The etch step *AlCl + HCl(g) → *AlCl-Cl + H (on 1 N), where Cl is shared with Al (HCl splitting its H-Cl bond; once the site has reacted with 1 HCl) on uncovered AlN (10$\bar{1}$0) crystal face (cell area 0.93 nm²) was studied in r2SCAN+rVV10 (remark: the molecule first splits at other atoms; the saddle covers only a later part of the step), where its zero-point correction to the activation barrier (from the start of the path) equals -0.02 eV and its zero-point correction to the transition-state energy (relative to the separated reactants) equals 0.14 eV. Within r2SCAN+rVV10, the reaction O-H* + O-Mn(EtCp)* → (O)2Mn* + EtCpH (later ligand exchange; following O-H* + Mn(EtCp)2 → O-Mn(EtCp)* + EtCpH; the grafted Mn is bonded to one O and one OH of the surface) on amorphous SiO2 with 4.1 OH per nm² (1.45 nm² cell) (remark: one patch of a glass that a learned potential made; the reference surface isn't in its lowest form) is found to have a H-C distance at the transition state (a bond that the reaction forms) of 1.36 Å, a O-H distance at the transition state (a bond that the reaction breaks) of 1.28 Å, a Mn-C distance at the transition state (a bond that the reaction breaks, shortest of 5) of 2.25 Å, a Mn-C distance at the transition state (a bond that the reaction breaks, longest of 5) of 3.01 Å and a lower bound on the transition state's imaginary frequency of 1056 cm-1. One impact of a neutral 25 eV Ar atom on initially clean buckled-dimer Si(100)-p(2×2) with 16.9 F atoms added per nm² (θ = 0°, impact point 0.1 Å from the uppermost Si atom, impact parameters 1.43 Å and 1.53 Å to two F atoms at +0.7 Å and +0.7 Å relative to the top, T$_s$ = 0 K) was studied in r2SCAN molecular dynamics (remark: one trajectory, not a mean), where its greatest depth of the Ar (below the host's highest atom, negative above it) equals -1.36 Å, its closest approach of the projectile to any F atom equals 1.88 Å and its closest approach of the projectile to any Si atom equals 1.57 Å. Mo(C$_6$H$_6$)$_2$(g) + 10 O$_3$(g) → Mo(s) + 12 CO$_2$(g) + 6 H$_2$O(g) was studied in RPBE//rev-vdW-DF2 (remark: this method missed its lab check, putting depositions too far uphill), where its electronic reaction energy equals -77.23 eV, its reaction free energy with each gas at 1 bar (200 °C) equals -81.50 eV, its reaction free energy with each gas at 1 bar (300 °C) equals -82.50 eV and its reaction free energy with each gas at 1 bar (400 °C) equals -83.48 eV. CCO on the (100) surface of rhodium was studied in optB88-vdW//rev-vdW-DF2 (remark: the same calculation in rev-vdW-DF2 missed its lab check), where its formation energy (against CH4(g), H2O(g) and H2(g)) equals 2.35 eV. Within r2SCAN+rVV10 on rev-vdW-DF2 geometries, an ordered monolayer of the phosphonic acid C6H7O3P (R-PO(OH)2 → RPO3H* + H*, R = phenyl, H* on a surface anion) on bare (100)-oriented MgO surface (surface density 3.25 molecules per nm², 2 in each cell) (remark: not checked against measurements) is found to have a reaction energy per molecule (from the uncoated surface and the gas, negative if favourable) of -2.79 eV. Within HSE06 ΔSCF on r2SCAN+rVV10 geometries, a C atom (bonded to H, N and C; one of 2 alike) of intact adsorbed pyrrole on bare anatase-phase TiO$_2$ (101) substrate (adsorbed at an areal density of 0.86/nm²) is found to have a core-level C 1s binding energy (from the vacuum level of the adsorbate-free surface, calibrated to one measured line) of 290.46 eV. An O atom (bonded to 4 Zn at 1.91 to 1.98 Å) in amorphous In-Zn oxide (In:Zn = 1:5) (defect-free, quenched sample 3) was studied in LAK on r2SCAN geometries (remark: such values missed their lab check; a learned potential made the glass), where its quadrupole coupling C_Q of ¹⁷O equals 1.55 MHz. Within TASK, an O vacancy near the interface of Hf0.5Zr0.5O2/SiO2 on Si(001) (2.2 Å into the amorphous SiO2 from interface 4, the lower (001) face of Si against SiO2, at a site bonded to 2 Si) (remark: one site in one model; one charge is only metastable; the same calculation in HSE06 missed its lab check) is found to have a transition level above valence band of Si (+1/0) of -0.68 eV. Within rev-vdW-DF2, adsorbed AlCl3 on Al3Sc(111) (mixed Al/Sc termination, I precoverage 5.2 nm⁻²) (cell cross-section 1.16 nm^2) is found to have a shortest bond from adsorbate Cl to surface Al of 2.81 Å and a longest Al-Cl bond length within the adsorbate of 2.20 Å. A nitrogen–yttrium defect pair (N$_{O}$–Y$_{Al}$) in α-alumina in R$\bar{3}$c (charge 0, spin 1/2, about C1 symmetry, nucleus: O with 4 Al at 1.86 to 1.98 Å, 2.63 Å from the atom with the most spin) was studied in DD-PBE0 on HSE06 geometries, where its isotropic ¹⁷O hyperfine coupling a equals -13.7 MHz, its axial ¹⁷O hyperfine coupling b (A∥ = a + 2b) equals -5.21 MHz, its quadrupole coupling eQVzz/h of ¹⁷O equals 2.29 MHz and its net spin on the atom (in its Voronoi cell) equals 0.029 electrons. Within RPBE ΔSCF on r2SCAN+rVV10 geometries, a C atom (bonded to H, 2 C and Mg; one of 2 alike) of intact adsorbed MgCp2 on bare W(110) (coverage 0.88 per nm²) (remark: not checked against measurements; partly dissociated, with a bond stretched by over 18%) is found to have a core-level C 1s binding-energy shift (relative to C bonded to H, 2 C and Mg in gaseous MgCp2, after adding the adsorbate-free surface's work function) of -0.93 eV.